crystal; symmetry; case; theory; EA [eV]
MoW2S6; -; sheet; DFT-PBE; 4.0
GeMg2Se3(11-20) surface; P-3m1; d_slab = 7.9 Å; rSCAN; 3.6
SrAgSF(100) surface; P4/nmm; d_slab = 8.1 Å; DFT-PBEsol; 3.0
SnGeS2Se2; P2/m; sheet, 3 layers; PBE+D3(BJ); 5.5